DFT results

| crystal | symmetry | case | method | remark | theoretical energy band gap [eV] | experiment |
|---|---|---|---|---|---|---|
| AuAlTe2 | P3m1 | -1.2% biaxial strain in the (0001) plane | DFT (PBE) | - | 0.00 | - |
| monoclinic Sn2SiGe3 | Cm | +0.5% uniaxial strain along [010] | DFT (PBEsol) | - | 0.00 | - |
| tetragonal HgMg2SeTe2 | I-4m2 | - | hybrid DFT (HSE06) | - | 1.60 | - |
| cubic perovskite lead titanate | - | started as Pmmm | DFT (r2SCAN) | - | 1.94 | - |
| hexagonal SnPtLu | P-62m | +2% biaxial strain in the (0001) plane | DFT (PBE) | - | 0.00 | - |
| LaFeO3 | Imma | - | DFT (LDA) | - | 0.00 | - |
| tetragonal WBaGe | P4/nmm | - | DFT (LDA) | - | 0.00 | - |
| wurtzite ZnS | P63mc | +2% biaxial strain in the (10-10) plane | HSE06@PBE | - | 2.95 | unstrained ZnS (2H, P63mc): band gap 3.91 eV (2 K, gap at Gamma) |
| rhombohedral bismuth arsenide | R3m | - | DFT (PBEsol) | - | 0.00 | - |
| Bi3AsSe3Te3 | - | 2D sheet | DFT (r2SCAN) | - | 0.91 | - |
| InGa3O6 | R3 | +1.5% uniaxial strain along [0001], other dimensions held | DFT (PBEsol) | - | 2.03 | (In0.25Ga0.75)2O3 (alloy): band gap 4.55 eV (film) |
| tetragonal SnTiSr2O6 | I4/m | +1.6% uniaxial strain along [100], other dimensions held | r²SCANh | - | 4.32 | - |
| Nb2CAs MAX phase | P63/mmc | -1.2% biaxial strain in the (0001) plane | DFT (r2SCAN) | - | 0.00 | unstrained Nb2CAs (MAX phase, P63/mmc): band gap 0 eV (a metal, no gap) |
| rhombohedral AlGa2InO6 | R3 | +1.5% uniaxial strain along [0001] | DFT (PBE) | - | 2.62 | - |
| GaInO3 II | - | +1.5% uniaxial strain along [0001] | GW (G0W0@PBE) | - | 2.86 | unstrained GaInO3 (β-Ga2O3 type, C2/m): band gap 3.3 eV (approximate) |
| Ga2AlAs3 | I-4m2 | - | WC | - | 0.83 | - |
| orthorhombic Al2GaInSbAs3 | Amm2 | - | HSE06@PBE | - | 1.12 | - |
| tetragonal Li2AuAsO4 | P-42m | - | hybrid DFT (HSE06) | - | 1.71 | - |
| rock-salt KCl | Fm-3m | - | GW (G0W0@LDA) | - | 8.12 | band gap 8.7 eV |
| Ga5As4Sb | Imm2 | - | DFT (LDA) | - | 0.00 | - |
| cubic NiRu | Pm-3m | - | DFT (PBE) | - | 0.00 | - |
| orthorhombic PbBeF4 | Pnma | - | rev-vdW-DF2 | - | 5.20 | - |
| trigonal GaIn3P2As2 | P3m1 | - | PBE+D3(BJ) | doubtful: so small a gap may close between the k-points | 0.04 | - |
| tetragonal Hf2CaBaO6 | P4/mmm | at 3 GPa | PBE0 | - | 5.88 | - |